Compound, Symmetry, Case, Method, Remark, Result
orthorhombic Fe2NiPd, Cmmm, -, DFT (PBEsol), -, DOS near EF (about ±0.2 eV) 0.610 states/eV per atom; ⟨vF⟩ 4.391 10⁵ m/s; spin polarisation in the vicinity of the Fermi level -50.67 %; Hill-averaged shear modulus GH 98.08 GPa; E_Hill 253.7 GPa; maximum site-projected spin moment 2.761 μB
cubic WNi4Cu, F-43m, -, HISS+SOC, -, DOS near EF (about ±0.2 eV) 0.642 states/eV per atom
hexagonal Ru5Ni, P-6m2, "+3.6% strain along [1-100], no Poisson relaxation", DFT (PBEsol), -, DOS near EF (about ±0.2 eV) 0.997 states/eV per atom; energy relative to the unstrained structure 27.13 meV per atom; longitudinal stress in uniaxial tension (+) or compression (−) 17.85 GPa
hexagonal TaCuGe, P63/mmc, at the lattice parameters of ZrCuGe, LAK, -, DOS near EF (about ±0.2 eV) 0.363 states/eV per atom
hexagonal Ti2Pb, P63/mmc, -, DFT (PBEsol), "doubtful: the average over energy may be far from the value at the Fermi level itself, and can even change the other way", DOS near EF (about ±0.2 eV) 0.784 states/eV per atom
hexagonal VS (vanadium monosulfide), P-6m2, -, r2SCAN-L, -, DOS near EF (about ±0.2 eV) 0.796 states/eV per atom; ⟨vF⟩ 3.283 10⁵ m/s
rhombohedral Y2SnSe, R-3m, -, DFT (PBEsol), -, DOS near EF (about ±0.2 eV) 0.404 states/eV per atom; ⟨vF⟩ 4.119 10⁵ m/s; Hill-averaged shear modulus GH 26.42 GPa; E_Hill 69.98 GPa; C11 88.37 GPa; C12 49.76 GPa
tetragonal VTi2W3, P4/mmm, -, AM05, -, DOS near EF (about ±0.2 eV) 1.381 states/eV per atom
Zr2AgIn, Cmmm, on the lattice of Zr2ZnIn, AM05, -, DOS near EF (about ±0.2 eV) 1.009 states/eV per atom; ⟨vF⟩ 3.805 10⁵ m/s
Sr2RuAlO6, Fm-3m, "+1.5% biaxial strain in the (001) plane, other dimensions held", DFT (PBEsol), not the ground state, DOS near EF (about ±0.2 eV) 0.297 states/eV per atom; spin polarisation in the vicinity of the Fermi level 12.68 %; maximum site-projected spin moment 1.386 μB; energy relative to the unstrained structure 6.157 meV per atom; mean biaxial stress (tension positive) 5.684 GPa
tetragonal Cd2SSe, I41/amd, 2 GPa, DFT (PBEsol), -, DOS near EF (about ±0.2 eV) 0.196 states/eV per atom
rhombohedral Hf2GaC, R-3m, +1.5% uniaxial strain parallel to [11-20], WC, -, DOS near EF (about ±0.2 eV) 0.291 states/eV per atom; ⟨vF⟩ 6.208 10⁵ m/s
Pt2Mo-type MoNi2, -, -, HSE06 hybrid DFT, -, DOS near EF (about ±0.2 eV) 0.452 states/eV per atom; ⟨vF⟩ 5.909 10⁵ m/s
cubic VIr2Ga, Fm-3m, -, DFT (PBEsol), -, DOS near EF (about ±0.2 eV) 1.218 states/eV per atom; ⟨vF⟩ 1.618 10⁵ m/s; spin polarisation in the vicinity of the Fermi level 71.30 %; maximum site-projected spin moment 1.273 μB
tetragonal Sc3NiZn2, P4/mmm, -, DFT-LDA, -, DOS near EF (about ±0.2 eV) 0.801 states/eV per atom
ZrPd2Au, I4/mmm, at 5 GPa, HSE06 hybrid DFT, -, DOS near EF (about ±0.2 eV) 0.271 states/eV per atom; ⟨vF⟩ 7.094 10⁵ m/s
cubic NiIn2, Fm-3m, -, r2SCAN meta-GGA, -, DOS near EF (about ±0.2 eV) 0.428 states/eV per atom; ⟨vF⟩ 10.07 10⁵ m/s
hexagonal ScPdGe, P-62m, at the lattice parameters of TiPdGe, DFT (PBEsol), -, DOS near EF (about ±0.2 eV) 0.604 states/eV per atom
hexagonal SrRhP, P-6m2, -, HSE06 hybrid DFT, -, DOS near EF (about ±0.2 eV) 0.696 states/eV per atom; Hill-averaged shear modulus GH 39.46 GPa; E_Hill 103.6 GPa; C11 185.3 GPa; C12 99.98 GPa; C13 47.89 GPa
hexagonal Cd4Pd2GaAl, P-6m2, at the lattice parameters of Mg4Pd2GaAl, DFT (PBEsol), -, DOS near EF (about ±0.2 eV) 0.224 states/eV per atom
Al2In2N2PAs, Pmm2, "+2% biaxial strain in the (100) plane, other dimensions held", r2SCAN meta-GGA, -, DOS near EF (about ±0.2 eV) 0.129 states/eV per atom; energy relative to the unstrained structure 10.16 meV per atom; mean biaxial stress (tension positive) 4.414 GPa
SmIr2Ge2, I4/mmm, -, TM, doubtful: the cell isn't fully relaxed, DOS near EF (about ±0.2 eV) 1.357 states/eV per atom; spin polarisation in the vicinity of the Fermi level 74.07 %; maximum site-projected spin moment 5.307 μB
Mo2Co3Cu, R-3m, -, DFT (PBEsol), -, DOS near EF (about ±0.2 eV) 1.472 states/eV per atom; spin polarisation in the vicinity of the Fermi level -23.28 %; Hill-averaged shear modulus GH 122.7 GPa; E_Hill 317.6 GPa; C11 451.9 GPa; C12 196.3 GPa
hexagonal YAuGa, P63/mmc, -, SCAN, -, DOS near EF (about ±0.2 eV) 0.431 states/eV per atom